Simulation summary

At the DFT-PBEsol level, Na2InAlSe4 [I-4] shows a hole effective mass (harmonic mean over directions) of 0.546 m_e, an arithmetic mean of the Voigt and Reuss shear moduli of 7.76 GPa, an isotropic Young's modulus in the Voigt–Reuss–Hill (VRH) scheme of 21.19 GPa, a second-order elastic constant C11 of 57.08 GPa and a second-order elastic constant C12 of 24.76 GPa. According to DFT-HSE06, Na2CN2 [C2/m] (remark: doubtful) has a hole effective mass (harmonic mean over directions) of 2.064 m_e. According to r2SCAN+D3(BJ), Hf2Te3OCl4 [Cm] has a hole effective mass (harmonic mean over directions) of 1.771 m_e. At the MN15-L level, Y2Se3 (yttrium(III) selenide) [P-3m1, #164] shows a hole effective mass (harmonic mean over directions) of 0.329 m_e and a median energy of optical transitions of 5.171 eV. At the r2SCAN+D3(BJ) level, AuCl3 (gold(III) chloride) [P2_1/c, #14] ((001) in-plane biaxial strain of -1%) shows a hole effective mass (harmonic mean over directions) of 1.778 m_e, an energy relative to the unstrained structure of 0.441 meV atom⁻¹ and a mean in-plane stress σ∥ (positive = tensile) of -0.157 GPa. According to DFT-PBEsol, InAlSbAs [Pmm2] (on the lattice of InGaSbAs) has a hole effective mass (harmonic mean over directions) of 0.074 m_e. At the HSE06+D3(BJ) level, C8H22N2O20 [P-1] (at 3 GPa) (remark: doubtful) shows a hole effective mass (harmonic mean over directions) of 2.425 m_e. At the DFT-PBEsol level, TlVF6 [R-3, #148] (remark: doubtful) shows a hole effective mass (harmonic mean over directions) of 1.294 m_e.